DFT results

Task: estimate the vdW-DF2 result for CoCp2 adsorbed on bare Ir(111) (coverage 0.98 per nm², intact) (remark: the same calculation in r2SCAN+rVV10 missed its lab check; partly dissociated, with a bond stretched by over 18%).
Answer: E$_{slab}$+ads − E$_{slab}$ − E$_{ads}$,free -0.97 eV

Task: estimate the r²SCAN+rVV10 result for the polar o-phase of ZrO$_2$ (Pca2_1) with Ge substituting 6.25% of the cations and 3.12% of the O sites left vacant without charge compensation (at zero stress, single quasirandom Zr$_{30}$Ge$_2$O$_{62}$ supercell without domain walls, tensor axes: 1 long axis, 3 along P (P = 0 in fluorite)) (remark: not checked against measurements; functionals disagree widely).
Answer: piezoelectric stress coefficient e$_{33}$ -1.94 C/m2

Q: What does RPBE//r²SCAN+rVV10 give for the reaction 2 As (top layer) → As2(g) + a dimer vacancy (desorption of a group V dimer) at the two atoms of one dimer (bare As and bare As) on adsorbate-free c(4×4)β GaAs(001) (central member of a block of dimers, supercell area 1.28 nm²) (remark: not checked against measurements; for the first to leave a perfect terrace)?
A: The energy of reaction to the separated products is 3.61 eV.

Q: What does HSE06-D3//r²SCAN+rVV10 give for CF adsorbed on bare Si(100), with buckled dimers (p(2×2)) (coverage 0.85 per nm², intact) (remark: the same calculation in r2SCAN+rVV10 missed its lab check; at best metastable, as a reacted form is lower in r2SCAN+rVV10)?
A: The E$_{slab}$+ads − E$_{slab}$ − E$_{ads}$,free is -3.38 eV.

Q: What does RPBE ΔSCF on r²SCAN+rVV10 geometries give for a C atom (bonded to O and 2 C, and to Co of the surface) of intact adsorbed acetylacetone (enol) on clean Si-Co-Si trilayer-terminated CoSi$_2$(111) (at a coverage of 0.91/nm²) (remark: not checked against measurements)?
A: The core-level C 1s binding-energy shift (relative to C bonded to O and 2 C in gaseous Hacac, 1.25, 1.43 and 1.50 Å from its heavy neighbours, after adding the adsorbate-free surface's work function) is -2.22 eV.

Task: estimate the PBE0-D3(BJ)//ωB97X-D3(BJ) result for the product complex of the gas-phase ligand exchange Ni(acac)2 + AlCl3 → Ni(acac)Cl + Al(acac)Cl2 (triplet; acac: acetylacetonate) (remark: not checked against measurements; a ground state's spin is unsure).
Answer: enthalpy relative to the separated reactants at 298 K -191.7 kJ mol⁻¹

Task: estimate the LC-ωPBE-D3(BJ)/SMD//B3LYP-D4 result for HCl-induced rupture of the Zn–O bond of Zn(OH)(H$_2$O)$_2$–OSn(OH)$_3$ in aqueous medium (cluster representing an oxide of In, Ga, Zn or Sn, like IGZO or ITO) (microsolvated by 3 additional H2O, c(preassociated etchant) = 1 mol/L, entering ligand first adds to the metal center) (remark: this method missed its lab check; the metal has fewer neighbors than in many solids, so may react far more easily than its film; the metal may hold too few waters; ωB97M-V's barriers on metals are below measured ones; forms with a further bridge, which can be much lower, were left out).
Answer: overall free-energy barrier ΔG‡ (25 °C, largest climb from the reactants or any earlier minimum) 24.7 kJ mol⁻¹ and log10 of the per-bond transition state theory rate in s⁻¹ at 25 °C with 1 M preformed etchant complex 8.5

Q: What does transition-state theory with Eckart tunneling on CCSD(T)//ωB97X-D3(BJ) give for the bimolecular oxidative-addition reaction between MoBr$_4$(g) and NH$_3$(g) producing MoH(NH$_2$)Br$_4$(g) (remark: the same calculation in ωB97M-V missed its lab check on rates; needs a change of spin, so may be far slower; may be far slower at low pressure; its basis overbinds saddles with such heavy atoms, so the barrier is probably too low)?
A: The log10 of the HPL rate coefficient (cm³ molecule⁻¹ s⁻¹) on the singlet PES at 100 °C is -33.6, the log10 of the HPL rate coefficient (cm³ molecule⁻¹ s⁻¹) on the singlet PES at 200 °C is -29.3, the log10 of the HPL rate coefficient (cm³ molecule⁻¹ s⁻¹) on the singlet PES at 300 °C is -26.5 and the log10 of the HPL rate coefficient (cm³ molecule⁻¹ s⁻¹) on the singlet PES at 400 °C is -24.4.

Task: estimate the rev-vdW-DF2 result for Ir2P (space group Fm-3m).
Answer: maximum phonon frequency without non-analytical term correction (NAC) 420 cm-1, phonon zero-point energy 0.037 eV atom⁻¹ and molar vibrational entropy at 298 K (per mole of formula units) 93.9 J/(mol K)

Task: estimate the B3LYP-D4/C-PCM result for the aqueous cleavage of the Ge-O bond of Ge(OH)3-OGe(OH)3 (a cluster model of GeO2) by HF with H3O⁺ (3 further explicit waters, etchant at 1 mol/L, its parts already together, associative path) (remark: this method missed its lab check).
Answer: ΔG(lower → upper point) at T = 25 °C using the barrier-determining pair from ωB97M-V 17.4 kJ mol⁻¹

Task: estimate the r²SCAN-D4/SMD//B3LYP-D4 result for the aqueous cleavage of the Si-Ge bond of Si(GeH3)3-GeH3 (a cluster model of SiGe) by water (3 further explicit waters, in pure water, direct path with no adduct) (remark: this method missed its lab check; the change with temperature is unreliable; rough, as its top isn't a saddle; ωB97M-V's barriers for Ge and SiGe are far above those from measured etch rates).
Answer: common logarithm of the transition-state theory (TST) rate per bond per second in pure water at 80 °C -9.1 and common logarithm of the transition-state theory (TST) rate per bond per second in pure water at 160 °C -6.3

Q: What does ωB97M-V//ωB97X-D3(BJ) give for gaseous FeI(CO)3 (name: tricarbonyliodoiron) (remark: not checked against measurements; a ground state's spin is unsure; spin-contaminated; probably a little low, as the bonds to iodine come out too short)?
A: The vertical electron affinity is 1.35 eV.

Q: What does HSE06-D3(BJ)//r²SCAN+rVV10 with a CCSD(T) cluster correction give for the etch step (*O)2Si(OH)2 + HCOOH(g) → (*O)Si(OCHO)(OH)2 + *OH (HCOOH breaking the Si-O back bond; once the site has reacted with 1 H2O) on low-cristobalite SiO$_2$(101) carrying 4.9 single silanol (≡Si–OH) sites per nm² (lateral cell size: 1.63 nm²) (remark: r2SCAN+rVV10 missed its lab check on barriers)?
A: The ΔE‡ relative to the adsorbed reactants is 1.48 eV, the TS energy relative to isolated reactants is 0.65 eV and the reverse barrier is 0.59 eV.

Task: estimate the ωB97M-V//r²SCAN+rVV10 result for the reaction O-H* + Zr(NEtMe)4 → O-Zr(NEtMe)3* + HNEtMe (first ligand exchange) on hydroxylated ($\bar{1}$11) surface of monoclinic ZrO$_2$, bearing 4.5 bridging OH groups per square nanometre (1.33 nm² simulation cell) (remark: r2SCAN+rVV10 missed its lab check on barriers; crowded by its periodic images).
Answer: forward reaction barrier from the adsorbed state 0.53 eV, E$_{TS}$ relative to separated reactants -2.14 eV and backward barrier from the adsorbed products 1.15 eV

Q: What does r²SCAN+rVV10//rev-vdW-DF2 give for NbF$_2$* + H* → NbF* + HF* on Si-terminated NbSi$_2$(10$\bar{1}$2) (remark: the same calculation in rev-vdW-DF2 missed its lab check; the surface itself rearranges; the saddle is only one stage's, and another may be higher; DFT didn't follow the whole path; the saddle is mainly another motion than the bond's breaking)?
A: The activation energy E$_a$ (reference: reactants adsorbed separately) is 1.61 eV.

Q: What does ωB97M-V/SMD//B3LYP-D4 give for OH⁻ attack in aqueous solution that breaks the Si–Si bond of SiF-Si at a (111)-type corner of a ten-atom silicon cage passivated with hydrogen (3 additional explicit H₂O, etchant at 1 mol L⁻¹, associative reaction path) (remark: this method missed its lab check)?
A: The relative electronic energy of the pre-reactive complex (separated reactants set to zero) is -27.2 kJ mol⁻¹, the electronic energy change from the separated reactants to the first transition state (forming the Si-O bond) is -14.6 kJ mol⁻¹, the electronic energy of the first intermediate (adduct) relative to the separated reactants is -93.8 kJ mol⁻¹, the ΔE$_{elec}$ of INT2 (bond broken, new group on the center) vs. separated reactants is -74.7 kJ mol⁻¹, the electronic energy change from the separated reactants to transition state 3 (hydrogen transfer) is -44.3 kJ mol⁻¹ and the product complex (PC) electronic energy relative to infinitely separated reactants is -154.2 kJ mol⁻¹.

Task: estimate the rev-vdW-DF2 result for the band of the O-H stretch of weakly hydrogen-bonded OH bonded to three Mg (3 modes per cell) at the reacting site after the step O-H* + SiMe3(NMe2) → O-SiMe3* + HNMe2 on hydroxylated MgO(111), with 13.1 bridging OH per nm² (slab model with a cell area of 0.9 nm²) (remark: the product may have lower forms).
Answer: d$_{avg}$ of the bonds involved in the stretching mode 0.962 Å

Task: estimate the r²SCAN ΔSCF result for an O atom (neighbours Ga at 1.85 Å (which has 4 O), Zn at 1.87 Å (3 O), Zn at 1.95 Å (4 O); 3.82 Å from the defect) at an O vacancy holding one H (charge +1; as H on metal; the missing O was bonded to 2 In and 1 Zn; nearest metals In at 2.0 Å, In at 2.2 Å, Zn at 2.6 Å, Ga at 3.4 Å and Ga at 3.6 Å) in InGaZnO$_4$ in the amorphous phase (remark: not checked against measurements; a learned potential made the glass; includes a lasting rearrangement of the glass; without the cell's charged background, about 0.2 eV higher per unit of positive charge).
Answer: O 1s XPS binding energy shift vs. the mean over O atoms in the defect-free film 0.66 eV

Q: What does r2SCAN give for fluorine incorporated in place of oxygen in an amorphous oxide of In, Ga and Zn in the atomic ratio 2:3:1 (oxygen site, original nearest neighbors: Ga 1.87 Å, In 2.12 Å, In 2.14 Å) (remark: a learned potential made the glass; not checked against measurements; one site in one model)?
A: The incorporation energy of ½F$_2$ into the O vacancy (initial charge 0, final charge +1, Fermi energy at the CBM, negative if exothermic) is -4.43 eV and the incorporation energy of ½F$_2$ into the O vacancy (initial charge +2, final charge +1, Fermi energy at the CBM, negative if exothermic) is -4.35 eV.

Q: What does CCSD(T)//ωB97X-D3(BJ) give for the gas-phase dissociation Zn(NHMe)2 → Zn(NHMe) + NHMe (remark: not checked against measurements)?
A: The bond dissociation energy at 0 K is 3.46 eV.

Q: What does r2SCAN give for an In atom (bonded to 5 O; 3.66 Å from the defect) at an O vacancy holding two H (charge +2; as one H on metal and a hydroxyl; the missing O was bonded to 3 In; nearest metals In at 2.0 Å, In at 2.3 Å, In at 2.6 Å, In at 2.9 Å and In at 3.3 Å) in amorphous oxide with a metal composition of In:Ga:Zn = 5:1:6 (remark: not checked against measurements; a learned potential made the glass; without the cell's charged background, about 0.2 eV higher per unit of positive charge; with the core hole its sign may differ)?
A: The initial-state chemical shift of the In 1s binding energy from its mean in the defect-free film is 0.41 eV and the In 1s BE shift (initial state only, same atom, defective minus pristine) is 0.10 eV.

Q: What does ωB97M-V//r²SCAN+rVV10 give for AlMe3 adsorbed on chlorinated α-Al2O3(0001), with 5.1 terminal Cl and 5.1 bridging OH per nm² (coverage 0.73 per nm², reacted: split into AlC2H6Cl (with Cl from the surface, on Cl) and CH3 (on Al), 1 Al-C bond opened) (remark: not checked against measurements; counts from the monomer, though the vapour can be largely dimers; other products may be lower)?
A: The energy change on reactive adsorption of the gas-phase molecule (negative if exothermic) is -0.95 eV.

Task: estimate the optB88-vdW//rev-vdW-DF2 result for Ni(Me-amd)2 adsorbed on Ni/Si-terminated NiSi(111) (Me-amd: N,N'-dimethylacetamidinate) (remark: the same calculation in rev-vdW-DF2 missed its lab check on binding energies).
Answer: ΔG$_{ads}$ (harmonic approximation, 200 °C, 10 Pa) -3.11 eV, ΔG$_{ads}$ (harmonic approximation, 300 °C, 10 Pa) -2.74 eV and ΔG$_{ads}$ (harmonic approximation, 400 °C, 10 Pa) -2.37 eV

Task: estimate the RPBE result for a single Ni adatom on bare NiAl(110) (unreacted with the surface) (remark: the same calculation in r2SCAN+rVV10 missed its lab check).
Answer: single-atom adsorption strength relative to the gas-phase atom (higher = more strongly bound) 3.24 eV